{"formula": "interstitial O in amorphous InGaZnO4 of low density (5.24 g/cm³)", "xc": "HSE06 (relaxed in HSE06)", "remark": "a learned potential made the glass; not checked against measurements; it may sooner change its charge at most sites; a lower hop is often missed", "standard deviation over sites of the lowest single-hop barrier (charge 0, the O-O bond passes to another pair of O) [eV]": 0.27}